Computed values

Formula & Space group & Case & Theory & Volume [Å³/atom] \\
\hline
Ta2Mn3Ge (tantalum manganese germanide) & R-3m & spins parallel & PBEsol & 13.3 \\